DFT results

Compound; Space group; Case; Theory; Remark; Result
GdHCl₂; P2₁/m; -; r2SCAN+rVV10; -; "calculated density 4.60 g/cm³; formation energy with respect to competing phases 106 meV per atom; cohesive energy of the solid 4.29 eV per atom"
hafnium carbodiimide (Hf(CN₂)₂); Pbcn; -; HSE06 hybrid DFT; -; calculated band-gap energy 3.86 eV
Hf3Ga2Sb; Cmcm; -; r2SCAN meta-GGA; -; cell volume per atom 20.0 Å³ per atom
Bi₃OTe₃; P6₃/m; (101̄2)-oriented surface; r2SCAN+rVV10; -; E_surf 0.36 J/m2
V₆GeSi; Pm3̄; (211)-oriented surface; r2SCAN meta-GGA; -; work function Φ 4.04 eV
strontium phosphide (Sr₃P₂); C2/m; -; HSE06 hybrid DFT; -; calculated band-gap energy 2.25 eV
AgZrSc₂; Fm3̄m; -; r2SCAN meta-GGA; -; "calculated density 5.55 g/cm³; formation energy with respect to competing phases 203 meV per atom; cohesive energy of the solid 4.10 eV per atom; DOS at the Fermi level 0.52 per eV per atom"
RuCuO₄; Cmmm; -; r2SCAN meta-GGA; -; incompressibility 205 GPa
MgAg5Hg2; Pbam; interstitial H; BEEF-vdW; in a cell of 32 atoms; "Eb of one added H atom -0.79 eV; ΔV_rel(H_i) 4.9 Å^3"
Pb₄(CO₃)Br₆·H₂O; P2₁/m; -; r2SCAN+rVV10; -; "calculated density 6.52 g/cm³; formation energy with respect to competing phases -2 meV per atom; cohesive energy of the solid 3.86 eV per atom"
Ba2Nd2Cu2Ti2O11; P4/mmm; (104) surface; r2SCAN meta-GGA; -; E_surf 1.17 J/m2
Be₂MgP₂; P3̄m1; (0001)-oriented surface; the study of adsorption in HSE06+D4 (starting from r2SCAN's structures); -; "energy of adsorption of oxygen from D4-corrected HSE06 0.64 eV; energy of adsorption of sulfur from D4-corrected HSE06 -0.20 eV; HSE06-D4 adsorption energy of O relative to that of S 0.839 eV"
CuBaSe₂; P4/nmm; -; r2SCAN+rVV10; -; "calculated density 5.94 g/cm³; formation energy with respect to competing phases -28 meV per atom; cohesive energy of the solid 4.26 eV per atom; DOS at the Fermi level 0.33 per eV per atom"
PtNi₇Si₈; P1̄; -; revTPSS; -; magnetization M 0.00 Bohr magnetons per atom
wurtzite cadmium telluride; P6₃mc; F interstitial (Fᵢ); r2SCAN, against HSE06's band edges; -; "EC − ED 1.37 eV; acceptor ionization energy 0.18 eV; ionisation energy of the defect's deepest level with respect to the closer band edge 0.18 eV"
Pb₃Hg₃Ho₂; Pmmm; -; r2SCAN meta-GGA; -; incompressibility 61 GPa